DFT results

Formula; Space group; Case; Theory; Remark; Result
ZrHfN2; P3m1, No. 156; -; r2SCAN; -; N(E) within ~0.4 eV of E_F 0.308 states/eV per atom
Sn8Pd3Au5; P-3m1, No. 164; constrained to the Au5Cu3Sn8 lattice; r2SCAN; -; N(E) within ~0.4 eV of E_F 0.374 states/eV per atom
VF3 (vanadium trifluoride); R-3c, No. 167; -; PBE; doubtful; "N(E) within ~0.4 eV of E_F 0.646 states/eV per atom; spin polarisation in the vicinity of the Fermi level 100 %"
MoWS2Te2; Pm, No. 6; -; LDA; -; N(E) within ~0.4 eV of E_F 0.325 states/eV per atom